Computed values

At the r²SCAN level, LaTaN$_2$ (space group Pnma, no. 62) shows a reflectance (450 nm) of 34 %, a reflectance (550 nm) of 39 %, a reflectance (633 nm) of 43 % and a reflectance (650 nm) of 45 %.